Computed values

gas-phase reaction InEt2(hmds) + H2O → InEt(hmds)(OH) + C2H6, hmds: bis(trimethylsilyl)amido / ωB97M(2)//PBE0-D3(BJ) (remark: not checked against measurements) / enthalpy of reaction at 298 K -64.7 kJ/mol
gas-phase ligand-exchange reaction TiCl₄ + AlH(CH₃)₂ → TiHCl₃ + Al(CH₃)₂Cl / ωB97M-V//ωB97X-D3(BJ) (remark: not checked against measurements) / ΔH_rxn at 298 K -12.2 kJ/mol / reaction Gibbs energy Δ_rG at 100 °C and 1 bar -18.4 kJ/mol / reaction Gibbs energy Δ_rG at 200 °C and 1 bar -20.1 kJ/mol / reaction Gibbs energy Δ_rG at 300 °C and 1 bar -21.8 kJ/mol / reaction Gibbs energy Δ_rG at 400 °C and 1 bar -23.5 kJ/mol